Computed values

* 1T-hafnium disulfide, uniaxial strain ε = -0.75% along [11-20]: HSE06+D3(BJ) calculated smallest direct gap 2.760 eV
* AgIn2AsS2 (I-4m2), at a pressure of 4 GPa: DFT-HSE06 (remark: without LO-TO splitting) highest phonon wavenumber at q = 0 (without LO–TO splitting) 320 cm^-1